Calculated properties

Calculations on the Ta_Cr defect in CrSi2 (#139) (1 out of 9) with SevenNet-l3i5 (machine-learned potential) yield a substitution energy of 1.02 eV.